Simulation summary

YSc<sub>2</sub>Ge [P2<sub>1</sub>/m, monoclinic] was studied in r²SCAN, where its density ρ equals 4.39 g/cm3, its formation energy with respect to competing phases equals 34 meV per atom, its atomization energy per atom equals 4.62 eV atom⁻¹ and its density of states at the Fermi energy equals 0.65 per eV per atom.

Within r²SCAN, YFe<sub>3</sub>Co<sub>2</sub> [P6/mmm, hexagonal] is found to have a μ0H_a (r2SCAN, self-consistent) of -1.3 T, a self-consistent magnetic hardness factor κ at the r2SCAN level of 0.00, a theoretical limit of the maximum energy product (self-consistent r2SCAN) of 0 kJ/m³ and a magnetization μ_0M (r2SCAN) of 1.45 T.